r2SCAN meta-GGA run on Ta5N6 in #193, Pt_N center (remark: not checked against measurements; the ideal crystal is unstable in this method) finished: Pt impurity formation energy, referenced to bulk Pt and N2 = 4.12 eV
PBEsol at r2SCAN's lattice run on rhombohedral lanthanum aluminium oxide in #167, Hf_Al-H_i pair, charge 0, C1 symmetry, local vibrational mode: the 3rd highest of 3 found about its light atoms finished: harmonic vibrational wavenumber = 1139 cm-1
RPBE on rescaled r2SCAN geometries run on Ru2Si in Pnma, free-standing 0.58 nm diameter [001] nanowire, 15 atoms per repeat, as Ru10Si5, 300 K, current along the wire (remark: not checked against measurements; partly reconstructed from the ideal cut; functionals differ widely on its moments) finished: ballistic quantum conductance at ΔEF = -0.2 eV = 1.17 G₀, ballistic quantum conductance at ΔEF = -0.1 eV = 1.16 G₀, ballistic quantum conductance at ΔEF = +0.1 eV = 1.31 G₀, ballistic quantum conductance at ΔEF = +0.2 eV = 1.26 G₀
r2SCAN+rVV10 run on (101) surface of α-cristobalite SiO2 with 4.9 Q³ silanols/nm², band of the umbrella of CH3 bonded to Si (2 modes per cell) at the reacting site after the step O-H* + SiMe3(OEt) → O-SiMe2(OEt)* + CH4, 1.6 nm² per periodic cell (remark: such values missed their lab check in r2SCAN+rVV10; the product may have lower forms) finished: intensity-weighted mean harmonic frequency = 1279 cm-1, harmonic band position after H → D exchange = 1018 cm-1
HSE06 on r2SCAN geometries run on Te-substituted 4H-SiC (P63mc, dopant concentration 7.6×10²⁰ cm⁻³, 1.56% of C positions), neutral dopants in a periodic supercell, hexagonal site with 4 Si neighbours, lattice fixed at the undoped host's r2SCAN values, site symmetry m, without spin-orbit coupling (remark: not checked against measurements; another form is close in energy, and other methods may prefer it) finished: CBM shift upon doping, with host-core alignment = -0.048 eV, conduction-band-edge spectral weight after doping = 74 %, tellurium character of the conduction band edge = 2.5 %
CCSD(T)//ωB97X-D3(BJ) run on gas-phase dissociative electron attachment e⁻ + PCl2(OSiMe3) → PCl2⁻ + OSiMe3 (remark: not checked against measurements) finished: Eth (thermochemical, 0 K) = 2.86 eV
binary-encounter-Bethe (BEB) theory on G0W0 levels//ωB97X-D3(BJ) run on gaseous NCl2Br, name: bromodichloroamine (remark: not checked against measurements) finished: total electron-impact ionization cross section Q_ion(100 eV) = 12.2 Å², total electron-impact ionization cross section Q_ion(200 eV) = 9.41 Å², total electron-impact ionization cross section Q_ion(500 eV) = 5.40 Å², total electron-impact ionization cross section Q_ion(1000 eV) = 3.24 Å²
DD-r2SCAN run on ZnO (zinc monoxide), As_O center, spin-polarized, total moment 0 μB at charge state +3 and 1 μB at charge state +2 (remark: it has rearranged away from the named sites; the same atoms are lower as another defect; a lower electronic state was found; one charge is never the lowest (negative U); one vibration describes it poorly; from an extrapolated curve; such values missed their lab check) finished: S (q = +2, from the q = +3 geometry) = 83
HSE06 hybrid DFT run on vacant As site near the interface of Al2O3 with As-terminated In0.5Ga0.5As(001), 3.8 Å into the In0.5Ga0.5As from interface 1, the upper As-terminated (001) face of In0.5Ga0.5As against Al2O3, site bonded to 2 Ga + 2 In (remark: one site in one model; the defect moves or rebonds away from this site; includes a wider rearrangement of the stack; not converged with the cell's size; this method missed its lab check) finished: effective electron correlation energy, U_eff, of the defect in charge state -2 = -0.47 eV
HSE06 on r2SCAN geometries run on amorphous InGaZnO4 (cooled at 270 K/ps), O atom (bonded to 1 In and 3 Zn; 3.78 Å from the defect) at two interstitial H from a split H2 (charge 0; as one H on metal and a hydroxyl; the metals nearest to either H are Zn at 1.7 Å, In at 2.1 Å, Zn at 2.5 Å, Zn at 2.5 Å and In at 2.7 Å) (remark: such values missed their lab check; a learned potential made the glass) finished: ¹⁷O quadrupole coupling C_Q (eQV_zz/h) = 2.76 MHz
RPBE//rev-vdW-DF2 run on AlH3(N(CH3)3) adsorbed on Mo(110) precovered with 2.3 (Cp) per nm², slab cell with a surface area of 1.75 nm² (remark: the same calculation in rev-vdW-DF2 missed its lab check on clean surfaces; it may split as it lands) finished: ΔE_ads (negative for stable adsorption) = -1.78 eV
transition-state theory on r2SCAN+rVV10 run on a single P adatom on bare AlN(10-10) (remark: this method missed its lab check on barriers; the search for paths was incomplete; assumes that the spin changes freely along the path) finished: site-to-site jump frequency per path along the easiest direction at 25 °C = 4.2e-10 s⁻¹, site-to-site jump frequency per path along the easiest direction at 100 °C = 1.2e-05 s⁻¹, site-to-site jump frequency per path along the easiest direction at 250 °C = 1.5 s⁻¹, site-to-site jump frequency per path along the easiest direction at 400 °C = 1000 s⁻¹